Simulation summary

r2SCAN-D4/SMD//B3LYP-D4 predicts that Si–O bond cleavage in SiF3-OB(OH)2 (a borosilicate glass cluster model) by HF in aqueous solution (microsolvated by 3 extra waters, 1 mol/L etchant, associative route) (remark: this method missed its lab check) has a Gibbs energy of the reactant complex relative to the separated reactants (25 °C) of 21.7 kJ/mol, a Gibbs energy of the first transition state relative to the separated reactants (Si-F forms and H transfer, 25 °C) of 24.2 kJ/mol, a Gibbs energy of the first intermediate relative to the separated reactants (adduct, 25 °C) of -11.3 kJ/mol, a Gibbs energy of the second transition state relative to the separated reactants (Si-O forms and H transfer, 25 °C) of 15.9 kJ/mol, a Gibbs energy of the second intermediate relative to the separated reactants (adduct, 25 °C) of -3.6 kJ/mol and a Gibbs energy of the third intermediate relative to the separated reactants (adduct, 25 °C) of -12.7 kJ/mol.
HSE06 on r2SCAN geometries predicts that an In atom (bonded to 6 O at 2.09 to 2.41 Å) in In-Ga-O in the amorphous phase (In:Ga at. ratio 1:2) (quenched, defect-free, sample ID 2) (remark: such values missed their lab check, which had only other elements; a learned potential made the glass; the sign means little, as η is near 1) has a quadrupole coupling C_Q of ¹¹⁵In of -165 MHz.
binary-encounter-Bethe (BEB) theory on Hartree-Fock orbitals with an ωB97M-V threshold predicts that gaseous TeHPh (name: hydrido(phenyl)tellurium) (remark: not checked against measurements) has an electron-impact ionization rate coefficient (Maxwellian electrons, kT = 2 eV) of 1.1e-15 m³/s, an electron-impact ionization rate coefficient (Maxwellian electrons, kT = 3 eV) of 6.6e-15 m³/s, an electron-impact ionization rate coefficient (Maxwellian electrons, kT = 5 eV) of 3.4e-14 m³/s and an electron-impact ionization rate coefficient (Maxwellian electrons, kT = 10 eV) of 1.5e-13 m³/s.
HSE06 on r2SCAN geometries gives an In atom (with a share of the trapped electrons; neighbours O at 2.14, 2.30 and 2.44 Å; nearest metal Zn at 3.24 Å; 3.88 Å from the defect) at interstitial H (charge -1; as a hydroxyl; nearest metals Ga at 2.3 Å, Zn at 2.5 Å, Ga at 2.7 Å, Ga at 2.8 Å and Zn at 3.0 Å) in a-InGaZnO4 (low density, 4.75 g/cc) (remark: such values missed their lab check, which had only other elements; a learned potential made the glass; it may ionize in a larger cell; metals trap two of the electrons, and in HSE06 such forms are almost never as stable as charge +1; includes a lasting rearrangement of the glass) a quadrupole coupling C_Q of ¹¹⁵In of -303 MHz and a field-gradient asymmetry η of 0.70.
rev-vdW-DF2 gives *N2H4 + *Br → *NH2NH + *HBr on Mo(321) (remark: this method missed its lab check; a lower path, on which other bonds change too, may exist) an activation barrier from the separately adsorbed reactants of 2.01 eV.
DLPNO-CCSD(T)/CBS//B3LYP-D4 plus ωB97M-V/SMD solvation gives the aqueous cleavage of the Ga-As bond of Ga(OH)2(H2O)-AsH2 (a cluster model of GaAs) by OH⁻ (no further explicit waters, etchant at 1 mol/L, hydrolysis) (remark: this method missed its lab check; the change with temperature is unreliable; the metal has fewer neighbors than in many solids, so may react far more easily than its film; the metal may hold too few waters; with so few waters the separated reactants lie too high, so the etchant seems too reactive; ωB97M-V's barriers on metals are below measured ones) a log10 of the Eyring rate per bond in s⁻¹ (80 °C, 1 mol/L of etchant) of -0.9.
ωB97X-D3(BJ) gives the homogeneous gas-phase protolytic reaction between RhH(CO)4 and HCl producing RhCl(CO)4 and H2 a Rh-Cl distance (new bond in the first product) of 2.36 Å, a Rh-Cl Mayer bond order (new bond in the first product) of 0.90, a Hirshfeld charge on the Rh in the first product of 0.23 e, a H-H distance (new bond in the second product) of 0.76 Å and a H-H Mayer bond order (new bond in the second product) of 1.00.
DFT-PBEsol predicts that perovskite SrHfO3 with 1 Hf vacancy and 2 O vacancies in 8 formula units (lowest arrangement found, stress-free, space group P1, pseudocubic axes a ≤ b ≤ c) (remark: the same calculation in r2SCAN+rVV10 missed its lab check) has a soft-mode frequency along a of 219 cm-1, a soft-mode frequency along b of 55 cm-1, a soft-mode frequency along c of 198 cm-1, a soft-mode share of the ionic permittivity along a of 0.09, a soft-mode share of the ionic permittivity along b of 0.11 and a soft-mode share of the ionic permittivity along c of 0.11.
HSE06 on r2SCAN geometries predicts that an O atom (bonded to 1 Ga and 3 Zn at 1.88 to 2.05 Å) in In-Ga-Zn oxide (amorphous, 1:3:6 metal atomic ratio) (quenched, defect-free, sample ID 2) (remark: such values missed their lab check; a learned potential made the glass) has a quadrupole coupling C_Q of ¹⁷O of 3.14 MHz.
r2SCAN + Landauer transport predicts that RuAl (CsCl structure) Σ3 (111)[1-10] STGB containing Cl substituted for Ru (3.24 solutes per nm² of boundary) (remark: this method missed its lab check on pure metals' clean boundaries; the solute changed the boundary's structure; the functionals differ widely on the added resistance; may not be converged) has a specific resistance added to the clean boundary's of 0.13 fΩ m², a specific resistance of 1.63 fΩ m², a mean electron reflection probability of 69.3 % and a Landauer conductance per area of 0.4254 ×10¹⁵ S/m².
binary-encounter-Bethe (BEB) theory on Hartree-Fock orbitals with an ωB97M-V threshold gives gaseous Al(nPr)Cl (name: chloro(propyl)aluminium) (remark: not checked against measurements) a total electron-impact ionization cross section at 8 eV of 0.113 Å², a total electron-impact ionization cross section at 10 eV of 0.515 Å², a total electron-impact ionization cross section at 12 eV of 0.940 Å², a total electron-impact ionization cross section at 15 eV of 2.49 Å², a total electron-impact ionization cross section at 20 eV of 5.93 Å² and a total electron-impact ionization cross section at 30 eV of 10.5 Å².
RPBE ΔSCF on r2SCAN+rVV10 geometries gives a surface Cu atom (bonded to 8 Cu, and to Si of the adsorbate; level with the adsorbate-free surface's top heavy atom) beside reacted SiH4 (split into SiH2 (on Cu) and 2 × H (on Cu)) on bare Cu(100) slab (areal coverage of 0.99 per square nanometer) (remark: its lab check passed, but had no case like this; other products may be lower) a core-level Cu 2p3/2 binding energy (from the Fermi level, calibrated to one measured line) of 932.75 eV and a core-level Cu 2p3/2 binding-energy shift (relative to the substrate's own line) of -0.06 eV.
DFT-r2SCAN gives the fcc Cu(111) / W-terminated W5Si3-type W5Si3(110) junction (listed bottom to top, 12:2 surface-cell match, strain ≤ 1.8%, close-packed rows parallel) (remark: an idealized interface; a lower structure may exist) a net Bader charge per area of the lower Cu of -2.8 e/nm² and a net Bader charge per area of the upper W5Si3 of 2.8 e/nm².
r2SCAN+rVV10 predicts that hafnium-doped wurtzite Al0.75Sc0.25N (6.25% of the cation sites) with 2.08% compensating cation vacancies ((0001) film, εxx = εyy = -3%, single SQS cell (Al32Sc12Hf3N48)) (remark: not checked against measurements) has a lattice constant a of 3.175 Å and a lattice constant c of 5.091 Å.
RPBE//r2SCAN+rVV10 predicts that H2 adsorbed on Ru(10-10) (clean surface) (supercell area of 0.92 nm²) (remark: not checked against measurements; its electronic state is in doubt; r2SCAN+rVV10's magnetism here may be an artefact; the adsorbed molecule has a nearly broken bond) has a molecular adsorption energy (negative if bound) of -0.36 eV.
DFT-r2SCAN gives a suspended (100)-oriented film, 0.72 nm in thickness, of nickel monoaluminide (NiAl) (No. 221) (5 atomic planes, Al termination on each side, ordered F adsorption on the top surface at 6.1 atoms nm⁻², [010] transport at 300 K, from projections onto atom-centered spheres) a share of the ballistic conductance (on the adsorbed F) of 1.0 %, a share of the ballistic conductance (layer 1 from the top, Al) of 4.4 %, a share of the ballistic conductance (layer 2 from the top, Ni) of 41.5 %, a share of the ballistic conductance (layer 3 from the top, Al) of 3.9 %, a share of the ballistic conductance (layer 4 from the top, Ni) of 42.6 % and a share of the ballistic conductance (layer 5 from the top, Al) of 6.5 %.
harmonic transition-state theory on RPBE//rev-vdW-DF2 gives the reaction cyclo[CH(SiH3)CHCHCHCH]* → (Cp)* + SiH3* on Si-terminated TiSi(210) (axes b < c < a) a log10 of the forward rate constant in s⁻¹ (200 °C) of 9.7, a log10 of the forward rate constant in s⁻¹ (300 °C) of 10.4, a log10 of the forward rate constant in s⁻¹ (400 °C) of 10.9, a log10 of the backward rate constant in s⁻¹ (300 °C, per site at unit coverages) of 5.2 and a log10 of the reaction probability per collision from the gas (300 °C) of -5.5.
RPBE//rev-vdW-DF2 predicts that the reaction Zn(C2H5)(dmap)* → Zn(dmap)* + C2H5* on Ni(111) (dmap: 1-dimethylamino-2-propoxide) (remark: this method puts whole depositions too far uphill) has a reaction energy (each species adsorbed separately) of 0.01 eV.
DFT-PBEsol gives Ba2ZrO4 in the Ruddlesden-Popper structure (fully relaxed, space group P42/ncm, axes of the ideal Ruddlesden-Popper cell with a ≤ b) (remark: the same calculation in PBEsol on the r2SCAN+rVV10 structure missed its lab check; functionals give different space groups) an optical permittivity along a of 4.52, an optical permittivity along b of 4.52 and an optical permittivity along c of 4.65.
scalar-relativistic CCSD(T) predicts that an isolated pair of neutral F and La atoms (lowest electronic state found, classical scattering by the repulsive part of the potential, by centre-of-mass energy) (remark: not checked against measurements; the basis may hold a barely bound electron too tightly) has a momentum-transfer cross section (at 3000 eV) of 0.466 Å².
PBEsol ΔSCF on HSE06 geometries predicts that an O atom (bonded to 1 H at 0.98 Å and 1 Si at 1.60 Å with an angle of 122°; 3.2 Å from the defect's centre; 3.9 Å into the amorphous SiO2 from the interface) at a Si dangling bond (backed by three O) with added NH2 (charge 0; 2.7 Å into the amorphous SiO2 from the interface) in a stack of SiO2/Si(001) (remark: atoms' shifts narrowly missed their lab check; one small model of the interface) has a core-level O 1s binding-energy shift (relative to the same atom without the defect) of -0.44 eV, an initial-state part of the O 1s shift (relative to the same atom without the defect) of -0.29 eV and a final-state (screening) part of the O 1s shift (relative to the same atom without the defect) of -0.15 eV.
a mean-field microkinetic model on rev-vdW-DF2 (worse than guessing on published processes) gives thermal ALD of TiSi2 on Si-terminated C54-TiSi2(111) from TiBr4, then SiHCl3, then H2 (doses: 10 Pa for 2 s then 100 Pa for 10 s then 100 Pa for 10 s, with 5 s purges) (remark: this model missed its lab check; saturation is unsure, as dense layers rebuild the surface; etching; that may be false, as this functional puts deposition too far uphill; the amount may depend on the film's assumed reach) a net Si growth per cycle (200 °C) of -0.74 atoms/nm², a net Ti growth per cycle (200 °C) of -0.37 atoms/nm², a net Si growth per cycle (300 °C) of -10 atoms/nm², a net Ti growth per cycle (300 °C) of -5.0 atoms/nm², a net Si growth per cycle (400 °C) of -10 atoms/nm² and a net Ti growth per cycle (400 °C) of -5.0 atoms/nm².
r2SCAN+rVV10//rev-vdW-DF2 predicts that the splitting of surface-bound SiCl3OC(CH3)(CHC(CH3)(O)) into surface-bound acac and SiCl3 fragments on the CoSi2(111) slab terminated by silicon (acac: acetylacetonate) (remark: not checked against measurements; a lower, chelated state may have been missed) has a reaction energy (each species adsorbed separately) of -0.32 eV.
DFT-PBEsol gives perovskite-phase SrTiO3 with La occupying 1 of the Sr sites and Al occupying 1 of the Ti sites in 4 formula units (lowest arrangement found, (001) film clamped to the lattice of SrMoO3, space group P1, pseudocubic axes a ≤ b) (remark: not checked against measurements; for one orientation of the dopants) a lattice constant a of 3.951 Å, a lattice constant b of 3.951 Å, a lattice constant c of 3.801 Å, a volume per formula unit of 59.33 Å³, a mean bond angle at the anions that join octahedra of 167.7 degrees and a largest deviation of a cell angle from 90° of 0.1 degrees.